Relaxed structures from a DFT study of Mg on Ga's site next to a vacancy of P in GaP (F-43m)

They can include metastable forms, forms that only their symmetry keeps from distorting, and reference structures, such as a clean host or a free molecule. Many lattices were held, and may come from another functional. Learned potentials proposed many of the starting structures, and made any amorphous part.

A supercell with the defect (107 Ga, 1 Mg and 107 P atoms), relaxed in r2SCAN:
215
Lattice="0 0 16.3558 0 16.3559 0 -16.3559 0 0" pbc="T T T"
Ga -10.895 0.001 0
Ga -5.446 0.003 0.028
Ga -0.004 5.446 0.028
Ga -10.9 10.9 0.001
Ga -0.001 10.895 0
Ga -13.613 13.613 0.015
Ga -16.197 16.196 0.152
P -4.059 1.341 1.332
P -1.341 4.059 1.332
P -14.992 1.396 1.378
P -9.536 1.364 1.36
P -12.277 4.087 1.356
P -6.801 4.084 1.355
P -14.982 6.822 1.357
P -9.54 6.811 1.358
P -4.084 6.801 1.355
P -12.263 9.539 1.361
P -6.811 9.54 1.358
P -1.364 9.536 1.36
P -14.993 12.262 1.364
P -9.54 12.263 1.361
P -4.087 12.277 1.356
P -12.262 14.993 1.364
P -6.823 14.982 1.357
P -1.396 14.992 1.379
Ga -8.17 0.002 2.724
Ga -2.769 0.02 2.745
Ga -10.904 2.726 2.717
Ga -5.415 2.704 2.688
Ga -0.021 2.769 2.745
Ga -8.168 5.443 2.715
Ga -2.704 5.415 2.687
Ga -13.633 5.455 2.725
Ga -10.9 8.173 2.725
Ga -5.443 8.168 2.715
Ga -0.002 8.17 2.724
Ga -13.626 10.897 2.73
Ga -8.173 10.9 2.725
Ga -2.726 10.904 2.717
Ga -16.345 13.62 2.738
Ga -10.897 13.626 2.73
Ga -5.455 13.633 2.725
Ga -13.62 16.345 2.738
P -12.265 1.366 4.09
P -6.804 1.368 4.077
P -1.364 1.364 4.09
P -14.979 4.091 4.102
P -9.541 4.087 4.082
P -4.084 4.084 4.073
P -12.265 6.813 4.088
P -6.813 6.813 4.082
P -1.368 6.804 4.076
P -14.994 9.536 4.088
P -9.539 9.539 4.088
P -4.087 9.541 4.082
P -12.265 12.265 4.09
P -6.813 12.265 4.088
P -1.366 12.265 4.09
P -14.994 14.994 4.094
P -9.536 14.994 4.088
P -4.091 14.979 4.103
Ga -5.455 0.002 5.449
Ga -8.175 2.722 5.444
Ga -2.73 2.73 5.448
Ga -10.902 5.449 5.45
Ga -5.446 5.446 5.438
Ga -0.002 5.455 5.449
Ga -8.175 8.175 5.448
Ga -2.722 8.175 5.444
Ga -5.449 10.902 5.45
Ga -0.006 0.006 5.454
Ga -13.627 2.728 5.46
Ga -13.63 8.174 5.453
Ga -16.354 10.899 5.454
Ga -10.901 10.901 5.453
Ga -13.626 13.626 5.457
Ga -8.174 13.63 5.453
Ga -2.727 13.627 5.461
Ga -10.899 16.354 5.454
P -14.993 1.363 6.817
P -9.541 1.364 6.821
P -4.091 1.365 6.813
P -12.266 4.089 6.82
P -6.817 4.09 6.808
P -1.365 4.09 6.813
P -14.995 6.814 6.818
P -9.542 6.816 6.812
P -4.09 6.817 6.808
P -12.268 9.54 6.815
P -6.815 9.542 6.812
P -1.364 9.541 6.821
P -14.994 12.265 6.817
P -9.54 12.268 6.815
P -4.089 12.266 6.82
P -12.265 14.994 6.817
P -6.814 14.995 6.818
P -1.363 14.993 6.817
Ga -13.63 0.002 8.178
Ga -8.171 0.003 8.186
Ga -2.725 0.006 8.176
Ga -10.913 2.724 8.185
Ga -5.456 2.728 8.174
Ga -0.006 2.725 8.176
Ga -13.634 5.45 8.182
Ga -8.18 5.452 8.174
Ga -2.728 5.456 8.173
Ga -10.905 8.176 8.178
Ga -5.451 8.18 8.174
Ga -0.003 8.171 8.186
Ga -13.63 10.9 8.181
Ga -8.176 10.905 8.179
Ga -2.724 10.913 8.186
Ga -10.9 13.63 8.181
Ga -5.45 13.634 8.182
Ga -0.002 13.63 8.178
P -1.366 1.366 9.543
P -15.002 4.085 9.545
P -9.55 4.09 9.537
P -4.097 4.097 9.532
P -12.271 6.815 9.543
P -6.821 6.821 9.535
P -14.996 9.54 9.546
P -9.543 9.543 9.541
P -4.09 9.55 9.537
P -12.266 12.266 9.543
P -6.815 12.271 9.543
P -14.99 14.99 9.536
P -9.539 14.996 9.546
P -4.085 15.002 9.546
P -12.284 1.364 9.557
P -6.804 1.365 9.552
P -1.365 6.804 9.552
P -1.364 12.285 9.558
Ga -10.905 0.003 10.906
Ga -5.429 0.007 10.925
Ga -13.658 2.729 10.926
Ga -8.187 2.729 10.895
Ga -2.74 2.739 10.896
Ga -0.007 5.43 10.924
Ga -10.912 5.451 10.907
Ga -5.459 5.459 10.899
Ga -13.636 8.171 10.91
Ga -8.18 8.181 10.904
Ga -2.729 8.187 10.895
Ga -10.903 10.903 10.907
Ga -5.45 10.912 10.907
Ga -0.003 10.905 10.906
Ga -13.63 13.63 10.901
Ga -8.171 13.636 10.91
Ga -2.729 13.658 10.927
Ga -16.351 16.35 10.892
P -6.835 4.095 12.246
P -4.095 6.835 12.246
P -15.04 1.355 12.299
P -9.54 1.363 12.267
P -4.066 1.388 12.294
P -12.278 4.082 12.273
P -1.388 4.067 12.293
P -15.004 6.806 12.273
P -9.547 6.816 12.266
P -12.272 9.54 12.269
P -6.816 9.547 12.267
P -1.363 9.54 12.267
P -14.994 12.271 12.267
P -9.54 12.272 12.268
P -4.082 12.278 12.274
P -12.27 14.994 12.266
P -6.806 15.004 12.273
P -1.356 15.041 12.3
Ga -13.619 0.018 13.619
Ga -8.169 0.012 13.638
Ga -10.899 2.728 13.629
Ga -5.462 2.767 13.621
Ga -13.678 5.408 13.632
Ga -8.178 5.456 13.628
Ga -2.767 5.462 13.621
Ga -10.917 8.168 13.631
Ga -5.456 8.178 13.628
Ga -0.012 8.169 13.638
Ga -13.636 10.902 13.63
Ga -8.167 10.917 13.631
Ga -2.728 10.899 13.629
Ga -10.902 13.636 13.63
Ga -0.019 13.62 13.619
Ga -5.408 13.678 13.633
Ga -2.58 0.167 13.695
Ga -0.164 2.583 13.692
P -12.262 1.363 14.994
P -6.8 1.367 14.991
P -15.08 4.02 14.988
P -9.539 4.089 14.992
P -4.088 4.088 14.953
P -12.293 6.79 14.987
P -6.812 6.812 14.993
P -1.367 6.8 14.991
P -14.994 9.538 14.991
P -9.541 9.541 14.988
P -4.089 9.539 14.992
P -12.265 12.265 14.988
P -6.79 12.293 14.987
P -1.363 12.263 14.994
P -14.979 14.979 14.966
P -9.537 14.994 14.991
P -4.02 15.08 14.987
Mg -2.523 2.522 16.092
Ga -13.635 2.735 16.332
Ga -5.428 5.428 16.33
Ga -2.736 13.635 16.332
Ga -8.166 2.725 16.351
Ga -10.907 5.449 16.352
Ga -13.626 8.178 16.354
Ga -8.175 8.175 16.35
Ga -2.725 8.166 16.351
Ga -5.449 10.907 16.352
Ga -8.178 13.625 16.354
